Simulation summary

NdAu2In (Fm-3m), no spin | DFT-PBE | energy of formation: -0.69 eV per atom
CrHfF6 (P-1) | r²SCAN+U | bulk modulus: 9 GPa
Sn2Ir2NbSb (P3m1, no. 156) | DFT-r2SCAN | energy of formation: -0.43 eV per atom
Ti2MgO4 (R3m, no. 160) | DFT-r2SCAN | density: 4.01 g/cm³ | cohesive energy: 6.30 eV/atom | states at Fermi level: 0.327 per eV per atom [measured: Ti2MgO4 (spinel, Fd-3m): density = 4.05 g/cm³ (pycnometry)]
AlBaBO4 (P3c1, no. 158) | QSGW | least direct gap by QSGW: 8.91 eV
LiZn2BO4 (I-4) | DFT-r2SCAN | density: 4.76 g/cm³ | cohesive energy: 4.81 eV/atom
AcPo (Pm-3m, no. 221) | DFT-PBE | energy of formation: -1.13 eV per atom
PtVTa2 (Ama2, no. 40) | DFT-PBEsol (remark: the magnetic order is undecided) | largest atomic moment: 0.21 μB | magnetisation: 0.05 T | size of the spin polarisation at Fermi level: 12 % | lead of parallel spins over the best other order: 1 meV per magnetic atom